Simulation summary

Li2VO2 (C2/m) / rSCAN (remark: doubtful: it includes the strain energy of another functional's geometry) / enthalpy of formation -2.10 eV/atom